First-principles data

Crystal  Symmetry  Functional  Remark  Net moment [μB/atom]
NiAg  P-6m2  revPBE  doubtful  0.2